DFT results

Calculations on Ag incorporated on the Zn sublattice in orthorhombic ZnSnAsSb in I2_12_12_1, no. 24 (site fraction 1/10) with r²SCAN-L yield a calculated energy gap between occupied and unoccupied states of 0.000 eV.
Calculations on Zr substituting for Ca (10-fold site) in Ca3SiO in Imma (1 in 18) with r²SCAN (remark: doubtful: the moment doesn't fit the electron count, so bands are partly filled on this k-mesh) yield a calculated energy gap between occupied and unoccupied states of 0.000 eV.
Calculations on a neutral Pd-on-P antisite defect in orthorhombic scandium palladium phosphide ScPdP in Pnma, no. 62 (supercell of 24 atoms) with HSE06 yield a calculated energy gap between occupied and unoccupied states of 0.000 eV.
With SG4, we obtain for Sb incorporated on the Te sublattice in monoclinic AgCuIn2Se2Te2 in C2, no. 5 (site fraction 1/8) a calculated energy gap between occupied and unoccupied states of 0.000 eV.
With HSE06, we obtain for Ga incorporated on the Cd sublattice in trigonal lead cadmium sulfide Pb5CdS6 in P-3m1, no. 164 (site fraction 1/4) a calculated energy gap between occupied and unoccupied states of 0.000 eV.
Calculations on Cl incorporated on the Te sublattice (next to 6 Bi) in rhombohedral SnGeBi2Te5 in R3m, no. 160 (site fraction 1/20) with HSE06 yield a calculated energy gap between occupied and unoccupied states of 0.000 eV.
Calculations on Sn incorporated on the In sublattice in rhombohedral InGeTe in R-3m, no. 166 (site fraction 1/8) with HSE06+D3(BJ) yield a calculated energy gap between occupied and unoccupied states of 0.000 eV.
With HSE06, we obtain for a neutral missing Li atom (site 2 of 6) in triclinic Li6CuB4O10 in P1, no. 1 (supercell of 42 atoms) a calculated energy gap between occupied and unoccupied states of 2.032 eV, a cell spin magnetic moment of 1 μB and a max. atomic spin moment m_s of 0.746 μB.